Simulation summary

Calculations on Ir impurity in Ni₂Al₃ (space group P-3m1, #164) (Δμi ≤ 0 and vacancy E_f ≥ 0 as the only bounds on the rich limits, no limits from other compounds) with RPBE on r2SCAN geometries (remark: the same calculation in r2SCAN missed its lab check) yield an activation energy for Ni-vacancy-mediated diffusion at equilibrium under Ni-rich conditions, referenced to the most stable site of 4.77 eV and an equilibrium activation energy Q for diffusion via Ni vacancies in the Al-rich limit, measured from its lowest-energy site of 3.29 eV.